Simulation summary

Task: estimate the r2SCAN + T-matrix and Boltzmann transport result for interstitial Cu in bixbyite In2O3 (space group Ia-3) (charge +1, no free-carrier scattering, 1e20 defects/cm³) (remark: this method missed its lab check on dopants that give free carriers; the defect's scattering is probably a little low; rough, as an atom is too loosely held to be harmonic).
Answer: lattice contribution to the thermal conductivity at 200 K 10.1 W/mK, lattice contribution to the thermal conductivity at 400 K 6.07 W/mK and lattice contribution to the thermal conductivity at 600 K 4.57 W/mK

Task: estimate the r2SCAN with HSE06 band edges result for substitutional Ba on the Hf site (BaHf) in hafnium oxide HfO2 (space group Pca21, orthorhombic) (optimal growth conditions for doping, Ba at -5.8 eV and Hf at -9.15 eV on a chemical-potential scale where the pure elements are 0) (remark: not converged with the cell's size; not checked against measurements).
Answer: formation energy E_f of the defect with charge 0 for a Fermi level at the top of the valence band 5.93 eV, formation energy E_f of the defect with charge -2 for a Fermi level at the top of the valence band 8.54 eV and formation energy for E_F in the middle of the band gap 2.46 eV

Task: estimate the LAK on r2SCAN geometries result for an O atom (bonded to 1 In and 3 Zn at 1.97 to 2.20 Å) in amorphous indium zinc oxide with an atomic In:Zn ratio of 1:2 (defect-free, melt-quenched sample 1) (remark: such values missed their lab check; a learned potential made the glass).
Answer: nuclear quadrupole coupling constant C_Q of ¹⁷O -1.84 MHz

Q: What does r²SCAN give for an O atom (bonded to 1 In and 2 Ga; 3.07 Å from the defect) at interstitial H (charge -1; as a hydroxyl; nearest metals In at 2.6 Å, Ga at 2.6 Å, In at 2.8 Å, In at 2.8 Å and In at 3.1 Å) in amorphous indium gallium oxide with an atomic In:Ga ratio of 3:1 (remark: such values missed their lab check; a learned potential made the glass; it may ionize in a larger cell; metals trap two of the electrons, and in HSE06 such forms are almost never as stable as charge +1; includes a lasting rearrangement of the glass)?
A: The nuclear quadrupole coupling constant C_Q of ¹⁷O is 5.02 MHz and the η_Q is 0.73.

Q: What does HSE06 ΔSCF on r2SCAN geometries give for a metal with a share of the trapped electrons at an O vacancy holding one H (charge -1; with two electrons trapped on metals) in a-InGaZnO4 (cooling rate 3 K/ps) (remark: not checked against measurements; a learned potential made the glass; most sites may ionize in a larger cell; most sites are probably less stable than at charge +1)?
A: The 1σ width of the Zn 2p core-level shift (CLS) distribution for the 6 sites where that species is Zn is 0.23 eV.

Task: estimate the scalar-relativistic r2SCAN result for a neutral N atom interacting with a neutral Sn atom in vacuum (lowest electronic state found, unrestricted calculation).
Answer: N↑ − N↓ at 1 Å separation 1, N↑ − N↓ at 1.1 Å separation 1, N↑ − N↓ at 1.2 Å separation 1, N↑ − N↓ at 1.3 Å separation 1, N↑ − N↓ at 1.4 Å separation 1 and N↑ − N↓ at 1.5 Å separation 1

Task: estimate the r2SCAN+rVV10 result for one triplet O2 molecule in amorphous Al2SiO5 (at one cell's bottleneck, in a ring of 2 Al, 3 Si and 5 O atoms, centred 1.64 Å from the nearest atom of the undisturbed glass, closest contact O to Al 2.01 Å) (remark: not checked against measurements; a learned potential made the glass; the search can miss sites where the gas takes an electron or reacts).
Answer: E_TS − E_gas for permeation (TS: highest point of the easiest path through the glass, gas: free-gas reference state) 2.52 eV, bottleneck energy of the easiest diffusion path through the glass, relative to the most stable site 2.07 eV and ΔZPE (permeation barrier) 0.06 eV

Task: estimate the HSE06 on r2SCAN geometries result for an O atom (bonded to 3 In at 2.01 to 2.14 Å) in non-crystalline In–Ga–Zn oxide with [In]:[Ga]:[Zn] = 4:1:1 (defect-free, melt-quenched sample 3) (remark: such values missed their lab check; a learned potential made the glass).
Answer: nuclear quadrupole coupling constant C_Q of ¹⁷O 5.75 MHz

Q: What does transition-state theory on rev-vdW-DF2//r2SCAN+rVV10 give for MoCl5 adsorbed on a full inhibitor layer of methanethiol (bound by MeSH → CH3S* + ½ H2; 8.1 per nm²) on bare W(110) (1.48 nm² cell, gas at 10 Pa) (remark: not checked against measurements; each molecule is taken to wait as the bound ion; the adsorbed precursor is ionized, so this holds only at about one per cell; with estimated vibrations)?
A: The common logarithm of the fraction of sites occupied by the intact molecule at equilibrium at 400 °C, disregarding reactions is -0.3.

Task: estimate the r2SCAN+rVV10 result for the band of the bend of GeH bonded to four Ge (2 modes per cell) at the reacting site after the step GeH3* → GeH* + H2(g) (at two bonded surface atoms (Ge-GeH3 and Ge-H)) on otherwise hydrogen-terminated Ge(110) surface (lateral cell size 1.4 nm²) (remark: the product may have lower forms).
Answer: intensity-weighted band centre (harmonic) 566 cm^-1 and vibrational wavenumber in the harmonic approximation with hydrogen exchanged for deuterium 406 cm^-1

Task: estimate the B2GP-PLYP-D3(BJ)//ωB97X-D3(BJ) result for the gas-phase ion-pair formation e⁻ + Ru(CO)4(PMe3) → Ru(CO)4⁻ + PMe3⁺ + e⁻ (remark: not checked against measurements).
Answer: 0 K thermochemical threshold energy 7.92 eV

Task: estimate the PBEsol + defect scattering theory result for Al vacancy in Al3Ti (space group I4/mmm) (the 4d Al site, D022 structure) (remark: not checked against measurements).
Answer: Δρ_0,avg/c in the dilute limit 19.1 μΩ cm per at.%

Task: estimate the r2SCAN+rVV10//rev-vdW-DF2 result for RhCl(PF3)2 adsorbed on Rh(111) precovered with 10.2 Si per nm² (1.57 nm² cell) (remark: the same calculation in rev-vdW-DF2 missed its lab check on clean surfaces; an adsorbed state may be short-lived; it may split as it lands; the slab's lower magnetic state isn't used).
Answer: chemisorption or physisorption energy (negative if bound) -4.26 eV

Task: estimate the HSE06 result for substitutional Zn on the Si site (ZnSi) in 4H-SiC (ground-state structure at each charge state q) (remark: the spin is unsure; not checked against measurements).
Answer: hydrostatic strain-induced shift in formation energy for charge state q = 0 at ΔV/V = -1.5% 111 meV, hydrostatic strain-induced shift in formation energy for charge state q = 0 at ΔV/V = +1.5% -111 meV, E_form(ε_biax = -2%) − E_form(ε_biax = 0), (001) plane, q = 0 98 meV, E_form(ε_biax = +2%) − E_form(ε_biax = 0), (001) plane, q = 0 -160 meV, formation enthalpy change of the defect in charge state 0 with uniaxial loading along [100] to -1% strain, preferred orientation 19 meV and formation enthalpy change of the defect in charge state 0 with uniaxial loading along [100] to +1% strain, preferred orientation -32 meV

Task: estimate the rev-vdW-DF2 result for CH3CNHCH2 on Ir(111).
Answer: nearest-neighbour C_ads–Ir_surf distance 1.98 angstrom, largest C-N bond length inside the adsorbate 1.46 angstrom and intramolecular C–C bond length of the adsorbed species 1.50 angstrom

Q: What does PBEsol give for ThCr2Si2-type SrCo2Si2 (space group I4/mmm, tetragonal) (relaxed using the r2SCAN functional)?
A: The G/A (ballistic) across (001) is 0.402 ×10¹⁵ S/m², the G/A (ballistic) across (100) is 0.366 ×10¹⁵ S/m², the G/A (ballistic) across (110) is 0.381 ×10¹⁵ S/m², the G/A (ballistic) across (101) is 0.391 ×10¹⁵ S/m² and the G/A (ballistic) across (111) is 0.387 ×10¹⁵ S/m².